When an In atom (neighbours O at 2.08, 2.13 and 2.26 Å; H at 1.69 Å; nearest metal Ga at 3.37 Å; 1.69 Å from the defect) at an O vacancy holding one H (charge -1; as H on metal; the missing O was bonded to 2 In and 1 Zn; nearest metals Zn at 1.7 Å, In at 1.7 Å, In at 2.3 Å, Zn at 3.2 Å and In at 3.3 Å) in InGaZnO₄ in a low-density amorphous state at 5.53 g/cm³ is calculated with HSE06 ΔSCF on r2SCAN geometries (remark: not checked against measurements; a learned potential made the glass; metals trap two of the electrons, and in HSE06 such forms are almost never as stable as charge +1; without the cell's charged background, about 0.2 eV higher per unit of positive charge), the core-electron binding energy shift ΔCEBE of In 3d from the In mean in the defect-free film is -0.08 eV.